r2SCAN+rVV10 gives Mn2TiSe6 (C2/m) a single-crystal elastic constant C11 of 38.0 GPa, a single-crystal elastic constant C12 of 17.5 GPa, a single-crystal elastic constant C13 of 35.1 GPa, a single-crystal elastic constant C22 of 107 GPa, a single-crystal elastic constant C23 of 16.1 GPa and a single-crystal elastic constant C33 of 54.5 GPa. DFT (r2SCAN) predicts that CaMnIrP2 (I-4m2) has a single-crystal elastic constant C11 of 221 GPa, a single-crystal elastic constant C12 of 55.5 GPa, a single-crystal elastic constant C13 of 65.7 GPa, a single-crystal elastic constant C33 of 172 GPa, a single-crystal elastic constant C44 of 77.2 GPa and a single-crystal elastic constant C66 of 42.0 GPa.